Calculated properties

| Compound | Space group | System | Method | Remark | Result |
|---|---|---|---|---|---|
| Hf3 N2 O3 | Cm, monoclinic | N-on-O antisite defect, 2a site at x = 0.11, y = 0, z = 0.18, growth conditions giving the lowest defect formation energy | r2SCAN with HSE06 band edges | further charges may be stable | formation energy for E_F in the middle of the band gap 0.00 eV |
| Co1 Mo2 Ru1 | I4/mmm, tetragonal | - | r2SCAN + SOC | - | magnetocrystalline anisotropy K 0.11 MJ/m³; E_MCA 0.039 meV per magnetic atom |